We ran harmonic transition-state theory on rev-vdW-DF2 on the surface reaction MoF6(ads) + Si(ads) → MoF5(ads) + SiF(ads) on Mo(111) (remark: this method missed its lab check on barriers; the path may rise further; only an estimate, as no saddle converged) and found that its common logarithm of the rate constant of the forward reaction in s⁻¹ per site, at 200 °C and unit coverages is 7.7, its common logarithm of the rate constant of the forward reaction in s⁻¹ per site, at 300 °C and unit coverages is 8.3, its common logarithm of the rate constant of the forward reaction in s⁻¹ per site, at 400 °C and unit coverages is 8.8 and its log10(k_rev/s⁻¹) at 300 °C, per site at unit coverages is -6.2.

When the reaction Si-O + HBr → Si-Br + H-O of one molecule with one Si-O bond in amorphous-phase La2Si2O7 (lowest-lying among such bonds considered) is calculated with r2SCAN+rVV10 (remark: this method missed its lab check on reaction energies; a learned potential made the glass; the search is unsure in glasses with a metal), the energy of the product minus that of the free molecule plus the empty glass is -0.57 eV.

We ran ωB97M-V//ωB97X-D3(BJ) on the exchange reaction TiH2F2(g) + SiH4(g) → TiH3F(g) + SiH3F(g) (remark: not checked against measurements; the saddle lies below the separated products) and found that its Δ‡H at 298 K (singlet PES, referenced to separated reactants) is 82.9 kJ/mol.

We ran B3LYP-D4/C-PCM on the second transition state in the aqueous cleavage of the Si-Sb bond of SiH2(OH)-SbH2 (a cluster model of antimony-doped silicon) by HF with H3O⁺ (3 further explicit waters, etchant at 1 mol/L, its parts already together, associative path; at this point: Si-Sb breaks and H transfer) and found that its Si–Sb distance to the leaving group is 3.498 angstrom and its magnitude of the unstable-mode frequency is 128 1/cm.

We ran PBEsol on r2SCAN+rVV10 geometries on a short-circuited W(110)/HfO2(001)/W(110) capacitor with a polar Pca2_1 film (d = 8 cation planes, bcc W electrodes pseudomorphically strained to the film, abrupt single-domain model, fluorite-referenced polarization (cubic reference), per top-interface outermost cation −1/2 O, +1/2 N, polarization facing the top interface) (remark: not checked against measurements) and found that its E⊥ in the film (normal to the film plane, negative if opposing P) is -1.6 MV/cm.

When a sulfur dopant on an oxygen site in beta-gallium oxide (charge +3, spin 1/2, on the O site with 3 Ga at a mean 1.91 Å, about C1 symmetry, nucleus: Ga with 3 O at 1.78 to 1.81 Å and 1 S at 2.36 Å, 2.36 Å from the atom with the most spin) is calculated with DD-PBE0 on HSE06 geometries (remark: this charge is never the stable one; the isotropic part lacks core polarization), the isotropic hyperfine parameter a(⁶⁹Ga) is -26.1 MHz and the dipolar hyperfine coupling T(⁶⁹Ga) (A∥ = A_iso + 2T) is -0.74 MHz.

When diffusion of the interstitial C along the coincidence interface of C54 TiSi2(001) with Ru(0001) (matched at 1:3 surface cells, rotated by 29.9°, Ru strained by 2% and 1.4%, with a the shortest axis and c the longest) is calculated with PBEsol (remark: the same calculation in r2SCAN missed its lab check; an idealized interface), the point-defect segregation energy from bulk TiSi2 (negative if exothermic) is -0.68 eV.

We ran harmonic transition-state theory on RPBE//rev-vdW-DF2 on the reaction Al(acac)* → Al* + acac* on Pt(111) (acac: acetylacetonate) and found that its log10(kf/s⁻¹) at 200 °C is -20.5, its log10(kf/s⁻¹) at 300 °C is -14.7, its log10(kf/s⁻¹) at 400 °C is -10.7 and its log10(k_rev/s⁻¹) at 300 °C, per site at unit coverages is 12.8.

We ran ωB97M-V//ωB97X-D3(BJ) on the homogeneous gas-phase protolytic reaction between ScCl3 and CH3CH2OH producing Sc(CH3CH2O)Cl2 and HCl (remark: this method missed its lab check on transition metals' reaction enthalpies) and found that its enthalpy of reaction at 298 K is 8.1 kJ/mol, its Gibbs free energy of reaction at 100 °C and 1 bar is 7.7 kJ/mol, its Gibbs free energy of reaction at 200 °C and 1 bar is 8.1 kJ/mol, its Gibbs free energy of reaction at 300 °C and 1 bar is 8.6 kJ/mol and its Gibbs free energy of reaction at 400 °C and 1 bar is 9.0 kJ/mol.

When the gas-phase ligand exchange Cu(iPr-amd) + Al(N(CH3)2)3 → Cu(N(CH3)2) + Al(N(CH3)2)2(iPr-amd) (iPr-amd: N,N'-diisopropylacetamidinate) is calculated with ωB97X-D3(BJ), the Cu–N bond distance (reacting bond, first reactant) is 2.02 angstrom, the Mayer bond order (MBO) of the reactive Cu–N bond in the first reactant is 0.97, the Hirshfeld charge of Cu in the first reactant is 0.36 e, the bond distance d(Al–N) (reactant 2, reacting bond) is 1.78 angstrom, the Mayer bond index for the Al-N bond that reacts in the second reactant is 1.11 and the q(Al) (Hirshfeld, second reactant) is 0.58 e.

We ran LDA on PBEsol geometries on a random distribution of Rh on the Ru sublattice of ruthenium (Ru) (space group No. 194) (25.0 defects per 100 lattice sites) and found that its electronic density of states at the Fermi energy, N(EF) is 0.81 states/(eV atom).

When the band of the Si-N stretch of NH2 bonded to Si (mixed with the motion of the slab's own bonds; one mode per cell) at the reacting site after the step N-HfCl3* + N2H4 → N-HfCl2(NHNH2)* + HCl (earlier: HfCl4 binds at N-H and loses Cl as HCl) on (0001) face of beta-Si3N4 carrying 6.0 NH2 sites and 6.0 NH sites per nm² (simulation cell of 1.5 nm²) is calculated with PBEsol (remark: not checked against measurements; the product may have lower forms; rough, from few k-points), the in-plane IR intensity per cell (x + y) is 85 km/mol.